First-principles data

AlH3(N(CH3)3)(a) → AlH2(N(CH3)3)(a) + H(a) over Ir (111) at a Cl precoverage of 6.8 per nm², supercell area of 1.03 nm² / rev-vdW-DF2 (remark: this method missed its lab check on clean surfaces' barriers; an adsorbed state may be short-lived; it may split as it lands; the saddle has no imaginary mode on a rigid slab) / activation energy (E_a) relative to the adsorbed reactant state 0.20 eV
reaction Ru(cyclo[CH2CHCHCHCHCH])(PhEt)* → Ru(PhEt)* + cyclo[CH2CHCHCHCHCH]* on Ru(10-11), PhEt: ethylbenzene / rev-vdW-DF2 (remark: this method missed its lab check; an adsorbate's ring lies on the surface, and has nearly left its metal; the saddle is mainly another motion than the bond's breaking) / activation energy (E_a) relative to the adsorbed reactant state 0.26 eV
the reaction SiH(CH3)3* → Si(CH3)3* + H* on Mo(110) precovered with 2.3 acac per nm², 1.75 nm² cell, acac: acetylacetonate / RPBE//rev-vdW-DF2 (remark: the layer has a lower arrangement that the search missed; the reactant is unbound in this method, so this means little) / activation energy (E_a) relative to the adsorbed reactant state 1.51 eV
C–H bond scission in C5H6* to give C5H5* and H* on Rh(100) / RPBE//rev-vdW-DF2 / activation energy (E_a) relative to the adsorbed reactant state 0.25 eV / transition-state level on the energy profile, with the gas-phase reactant as zero -0.88 eV
the reaction Ni(tmeda)Cl2* → Ni(CH3N(CH2)CH2CH2N(CH3)CH3)Cl2* + H* on Ni/Si-terminated NiSi(111) precovered with 2.6 N(CH3)2 per nm², 1.54 nm² cell, tmeda: tetramethylethylenediamine / r2SCAN+rVV10//rev-vdW-DF2 (remark: the same calculation in rev-vdW-DF2 missed its lab check on clean surfaces' barriers; an adsorbed state may be short-lived; the barrier may be too low, as DFT didn't follow the whole path; may be bound too weakly, as this method favours another spin) / activation energy (E_a) relative to the adsorbed reactant state 1.03 eV
reaction CO* → C* + O* on Al-terminated RuAl(100) precovered with 11.2 CO per nm², supercell area of 1.07 nm² / optB88-vdW//rev-vdW-DF2 (remark: the same calculation in rev-vdW-DF2 missed its lab check on clean surfaces' barriers; the surface itself rearranges) / activation energy (E_a) relative to the adsorbed reactant state 2.24 eV / transition-state level on the energy profile, with the gas-phase reactant as zero 2.13 eV
the reaction AlH(Me-amd)* → AlH* + Me-amd* on Al/Cu-terminated η2-CuAl(001) (axes b < c < a), Me-amd: N,N'-dimethylacetamidinate / RPBE//rev-vdW-DF2 / activation energy (E_a) relative to the adsorbed reactant state 0.71 eV
cleavage of hydrogen from surface-bound C2H5, with CH3CH and H both staying adsorbed, on Ni2Al3(10-11) terminated by aluminum / rev-vdW-DF2 (remark: this method missed its lab check) / activation energy (E_a) relative to the adsorbed reactant state 1.47 eV
reaction CuH* → Cu* + H* on Al/Cu-terminated θ-CuAl2(101) / rev-vdW-DF2 (remark: this method missed its lab check) / activation energy (E_a) relative to the adsorbed reactant state 0.11 eV
decomposition of SiH2I2* to SiHI2* + H* over silicon-terminated tetragonal MoSi2(112) with preadsorbed fluorine (14.5 atoms/nm²), supercell area of 1.24 nm² / RPBE//rev-vdW-DF2 (remark: the surface itself rearranges; an adsorbed state may be short-lived; the layer has a lower arrangement that the search missed; the layer rearranges into a higher form than its reference, and a lower one may exist; may include a further rebuilding of the surface; the reactant is unbound in this method, so this means little) / activation energy (E_a) relative to the adsorbed reactant state 2.17 eV
reaction Al(C2H5)3* → Al(C2H5)2* + C2H5* on Al/Ni-terminated NiAl(110) precovered with 3.0 Me-amd per nm², 1.64 nm² cell, Me-amd: N,N'-dimethylacetamidinate / r2SCAN+rVV10//rev-vdW-DF2 (remark: the same calculation in rev-vdW-DF2 missed its lab check on clean surfaces' barriers; the barrier may be too high, as the path starts above the reactants' lowest state) / activation energy (E_a) relative to the adsorbed reactant state 1.34 eV / transition-state level on the energy profile, with the gas-phase reactant as zero 0.73 eV